Within BEEF-vdW (Quantum ESPRESSO, free layers: 2, k points: 12, layers: 4), O2 on the molybdenum (110) surface at an oxygen coverage of 3/8 monolayer (oxygen placed next to the pair) is found to have a O2 dissociation barrier of 0.00 eV, a O2 dissociative adsorption energy of -7.01 eV and a work function before O2 arrives of 5.20 eV.
Within r²SCAN (CP2K, on a learned potential's structure, transmission mesh ang: 130), a Σ11(113) grain boundary in molybdenum with carbon occupying interstitial position 1 is found to have a specific resistance of 0.891 fΩ m².
Within r²SCAN (VASP, free layers: 2, k points: 12, layers: 6), oxygen on a monolayer of Re on Pt(111) at -3% strain is found to have a O adsorption energy at 1/4 ML of -3.35 eV, a O adsorption energy from 1/4 to 1/2 ML of -3.29 eV and a O adsorption energy from 1/2 to 1 ML of -2.96 eV.
the lead jump along the Si⁰-Si²⁺-O linkage (entry 20, Si-Si = 2.36 Å, Si-O-Si = 139°) with its Si²⁺ replaced by Ge in model A of the Si(001)-SiO2 interface strained by +2.5% was studied in PET-MAD (a learned potential), where its energy change in the hop equals -1.51 eV.
Within r²SCAN (VASP, relaxed, force limit: 0.01), B for Ge in the film (site 5, with 5 Ti and 3 Ge as neighbours) at a contact of amorphous Ti0.50Ge0.50 on Ge, sample 3 is found to have a segregation energy from the bulk of 0.44 eV, a shift of the electron barrier of 0.015 eV and a volume added by the dopant of -4.61 Å³.
Within r2SCAN, a Σ11(113) grain boundary in iridium with carbon occupying interstitial position 1 is found to have a segregation energy per defect of -0.53 eV, a boundary energy of -0.0900 J/m², an excess volume of 0.568 Å and a specific resistance of 0.541 fΩ m².
Ga(CH3) insertion into H3C-GeH3 was studied in CCSD(T) at the basis limit, where its insertion barrier equals 144.12 kJ/mol and its reaction energy equals -93.87 kJ/mol.
Within the mean of r²SCAN and BEEF-vdW, atomic oxygen on a +2% strained Ni(111) surface is found to have a O adsorption energy at 1/4 ML of -2.47 eV, a O adsorption energy from 1/4 to 1/2 ML of -1.58 eV, a O adsorption energy from 1/2 to 1 ML of -0.11 eV, a change in work function at 1/4 ML of 0.90 eV, a upright O vibration at 1/4 ML of 481 cm⁻¹ and an energy of swapping the top two layers under oxygen of 0.00 eV/atom.
B substituting for Si in the amorphous Ti0.50(Si,Ge)0.50 film of a contact to Si0.5Ge0.5 (sample 4, site 8, 6 Ti and 2 Si neighbors) was studied in r2SCAN, where its volume added by the dopant equals 1.28 Å³, its energy left once the dopant is taken out equals 0.0014 eV and its volume change left once the dopant is taken out, in size equals 0.66 Å³.
oxygen on a monolayer of Pt on Ir(111), after 3 L of O2 at 250 K was studied in kinetic Monte Carlo on the mean of r²SCAN and BEEF-vdW, where its oxygen coverage equals 0.00 ML.
Within r²SCAN (our DFT code, on a learned potential's structure), a Σ7 (123) CSL boundary in copper with solute O in interstitial void 1 is found to have a specific resistance of 0.8 fΩ m².
Within CCSD(T) at the basis limit, the insertion of SiH(OCH3) into H3Si-SiH3 is found to have an insertion barrier of 42.42 kJ/mol, a reaction energy of -161.80 kJ/mol and a singlet-triplet gap of the attacker of 174.54 kJ/mol.
Within r²SCAN (VASP, relaxed), a-Ti0.50(Si,Ge)0.50/Si0.5Ge0.5 contact sample no. 3 with Ga_Ge at film site no. 13 (8 Ti + 1 Si coordination) is found to have a segregation energy from the bulk of -0.12 eV, a shift of the electron barrier of 0.000 eV and a volume added by the dopant of 0.391 Å³.
Within RPA (GPAW), O on a monolayer Al skin over a Mo interlayer on Al(111) is found to have a O adsorption energy from 1/2 to 1 ML of -5.23 eV.
chemisorbed oxygen on Zr(0001) dosed at 400 K with 147 L of O2 was studied in r²SCAN (VASP), where its adsorption energy of the last O atoms equals -5.04 eV and its mean O adsorption energy equals -5.95 eV.
the O–Si⁴⁺–O migration pathway of selenium around site 21 at the interface between Si(001) and SiO2 (model A, Si–O–Si angles of 144° and 139°) was studied in r²SCAN (VASP, on a learned potential's structure), where its migration barrier equals 0.3 eV.
the C-decorated Σ11(113) Cu GB (interstitial positions 1 and 3 occupied, 3-fold cell) was studied in r²SCAN (VASP, on a learned potential's structure, coarse mesh), where its segregation energy per defect equals -0.7 eV and its boundary energy equals -0.34 J/m².
a Σ5(210) grain boundary in Ir with substitutional Cl at the loose site was studied in r²SCAN (our DFT code, on a learned potential's structure, mesh ang: 24, spin orbit: True), where its segregation energy per defect equals -2.20 eV.
Within r²SCAN (VASP, relaxed), substitutional As on Si site 23, coordinated by 7 Ti and 2 Si, on the film side of the interface between Si and amorphous Ti0.50Si0.50 (wide sample 7) is found to have a segregation energy from the bulk of -0.26 eV, a shift of the electron barrier of 0.01 eV and a volume added by the dopant of 3.39 Å³.
Within r2SCAN, an amorphous Ti0.33Si0.67 contact on Si (sample 3) with B in place of the Si atom at site 2 in the film (adjacent to 3 Ti and 2 Si) is found to have a volume added by the dopant of 0.237 Å³, an energy left once the dopant is taken out of 0.0036 eV and a volume change left once the dopant is taken out, in size of 0.40 Å³.
Within LDA (SIESTA, on a learned potential's structure, single-ζ), a Σ19(116) grain boundary in Mo with substitutional S at the loose site is found to have a specific resistance of 0.865 fΩ m².
Within r²SCAN (CP2K, on a learned potential's structure, mesh ang: 28, transmission mesh ang: 130), the Ru bicrystal boundary on (10-12) is found to have a specific resistance of 0.545 fΩ m².
the P-on-Si defect in atomic layer 2 (site 4, next to 4 Si atoms) of the Si/amorphous Pt0.50Si0.50 junction, sample 2 was studied in a tunnelling model on HSE06+SOC, where its log10 of the contact resistivity in Ω cm² equals -8.95.
a Σ27(115) Co GB with B_Co at the small-volume site was studied in r²SCAN (VASP, cutoff ev: 450, mesh ang: 32), where its segregation energy per defect equals -1.76 eV.
Within r2SCAN, P for Si in plane 1 (site 1, with 3 Ge and 1 Si as neighbours) at a contact of amorphous Ti0.50(Si,Ge)0.50 on Si0.5Ge0.5, sample 15 is found to have a volume added by the dopant of -1.90 Å³, an energy left once the dopant is taken out of 0.00021 eV and a volume change left once the dopant is taken out, in size of 0.032 Å³.
O_ads on Os/Ru(0001) capped with one monolayer of Ir was studied in the mean of r²SCAN and BEEF-vdW, where its O adsorption energy at 1/4 ML equals -1.40 eV, its O adsorption energy from 1/4 to 1/2 ML equals -1.09 eV, its O adsorption energy from 1/2 to 1 ML equals 0.01 eV and its energy of swapping the top two layers under oxygen equals -0.13 eV/atom.
Within r²SCAN (our DFT code, on a learned potential's structure, cutoff ev: 550, lead ang: 30, mesh ang: 40, transmission mesh ang: 220), a (10-12) grain boundary in Ru with O in hole 1 is found to have a specific resistance of 0.717 fΩ m².
Within HSE06 (CP2K, on relaxed structures), arsenic diffusion via Si³⁺ → O → Si⁴⁺ at a rough Si(001)–SiO2 interface (crossing 24, Si–O–Si bond angle of 152°) is found to have a formation energy relative to the atom in crystalline Si of 4.37 eV.
Within r²SCAN (VASP, relaxed, arrangements: 3), As hopping along Se(for Si³⁺)-O-Si⁴⁺ at a Si(110)/SiO2 interface, model A (across 6: Si-O-Si 131°) is found to have an energy change in the hop of -1.01 eV.
Within HSE06+SOC, the Sb_Si defect coordinated to 3 Ti and 3 Si at site 1 in plane 1 of Si/a-Ti0.50Si0.50 junction sample 7 is found to have a segregation energy from the bulk of -1.37 eV and a shift of the electron barrier of -0.115 eV.
the insertion of BF into H3SiH2Si-NH2 was studied in ωB97M-V (PySCF, def2-TZVPD), where its insertion barrier equals 9.32 kJ/mol.
Within BEEF-vdW (VASP), atomic oxygen on the Ni monolayer supported on Co(0001) at a strain of +1.5% is found to have a O adsorption energy at 1/4 ML of -2.05 eV and a change in work function at 1/4 ML of 0.90 eV.